First-principles data

Ge2Si2VW (No. 123), -2% equibiaxial strain in (001) by DFT-PBEsol => mean atomic volume 13.3 Å^3/atom
V2MnFe (P4/mmm) by DFT (LDA) => density of states within about 0.2 eV of the Fermi energy 1.058 states/eV per atom, average v_F 2.338 10⁵ m/s, spin polarization near the Fermi level 30.63 %, largest on-site spin moment 0.437 μ_B